First-principles data

AlPd12Sc3 (space group #123); r2SCAN; L* (CIELAB colour) 81; redness (a*) -2; CIELAB b* -8; C*_ab 8
Ge3Ir4La2Zn (space group #115); r2SCAN; modulus of rigidity 44.6 GPa; E-modulus 122 GPa; Poisson's ratio 0.37; ρ 11.9 g cm⁻³; modulus of hydrostatic compression 158 GPa; A^U 0.32
FeMnNbSn (space group #216); r2SCAN; n(Nb 4d) per atom summed over filled states 4.5; occupied Nb 4d band center relative to the Fermi level -2.32 eV; n(Mn 3d) per atom summed over filled states 5.9; occupied Mn 3d band center relative to the Fermi level -2.12 eV; n(Fe 3d) per atom summed over filled states 6.8; occupied Fe 3d band center relative to the Fermi level -2.40 eV
Y4Ni3Si (space group Pmm2); r2SCAN; elastic constant C44 31.3 GPa; elastic constant C55 22.6 GPa; elastic constant C66 39.5 GPa
Pd2SbTe2 (space group #194); r2SCAN+rVV10; reflectivity for light of wavelength 450 nm 66 %; reflectivity for light of wavelength 550 nm 64 %; reflectivity for light of wavelength 633 nm 62 %; reflectivity for light of wavelength 650 nm 62 %
Ag3MgSr4 (space group #25); r2SCAN; bulk modulus B 26 GPa
MgO12V3Y4 (space group #2); r2SCAN+U shifted to the HSE06 gap; calculated offset of the absorption onset above the band gap 0.09 eV; threshold energy for direct absorption of 10 per micrometer 2.86 eV; direct optical absorption coefficient α at λ = 589 nm 3.5 per μm; limiting efficiency of a 0.5-micrometre-thick solar cell based on the direct absorption spectrum 15.9 %
Nb2Mn3Ge (space group P63/mmc); r2SCAN; bulk modulus B 128 GPa
CCaO3 (space group #4); r2SCAN shifted to the HSE06 gap; threshold energy for direct absorption of 1 per micrometer 7.34 eV; calculated offset of the absorption onset above the band gap 0.39 eV; threshold energy for direct absorption of 10 per micrometer 8.11 eV; direct optical absorption coefficient α at λ = 589 nm 0.00 per μm; limiting efficiency of a 0.5-micrometre-thick solar cell based on the direct absorption spectrum 0.0 %
CrLa3S6 (space group #58); r2SCAN; average Bader volume of La 20.2 Å3; average Bader volume of Cr 10.5 Å3; average Bader volume of S 25.9 Å3
Ta3W (space group Immm); r2SCAN; real part of the dielectric function at 633 nm -0.21; imaginary relative permittivity (2nk) at 633 nm 15
Zr2Rh5Sn (space group Pbam); r2SCAN; elastic constant C11 332 GPa; elastic constant C12 125 GPa; elastic constant C13 155 GPa; elastic constant C22 337 GPa; elastic constant C23 161 GPa; elastic constant C33 304 GPa
Cs3Ge9H6N2 (space group #14); r2SCAN; average volume per atom 24.3 Å^3/atom
Fe5MnNi6 (space group #65); r2SCAN; partial DOS of Mn 3d states at E_F per eV and Mn atom 0.37; partial DOS of Fe 3d states at E_F per eV and Fe atom 0.78; partial DOS of Ni 3d states at E_F per eV and Ni atom 0.41
CuMgRhZn (space group #216); r2SCAN; average Bader volume of Mg 5.1 Å3; average Bader volume of Rh 21.6 Å3; average Bader volume of Cu 15.2 Å3; average Bader volume of Zn 12.9 Å3
AgAu14Sn (space group #123); r2SCAN; partial DOS of Ag 4d states at E_F per eV and Ag atom 0.047; partial DOS of Au 5d states at E_F per eV and Au atom 0.11; partial DOS of Sn 5s states at E_F per eV and Sn atom 0.16; partial DOS of Sn 5p states at E_F per eV and Sn atom 0.54